- ordered Hf$_{0.5}$Ti$_{0.5}$O$_2$ [C2/m], +4.5% biaxial strain in (001), no Poisson relaxation: DFT-PBEsol computed direct band gap 3.134 eV